First-principles data

1. AgCuO2 (P63/mmc): r2SCAN+U principal component of the electric field gradient at the oxygen site 3.60 ×10²¹ V/m², EFG asymmetry parameter η at the O site 0.00, absolute value of the nuclear quadrupole coupling constant of oxygen 2.23 MHz, max. NQR freq. (O) 0.669 MHz
2. La8GaAl2 (C2/m): r2SCAN mean Bader basin volume V_Bader of La 30.1 Å^3, mean Bader basin volume V_Bader of Ga 34.4 Å^3, mean Bader basin volume V_Bader of Al 35.2 Å^3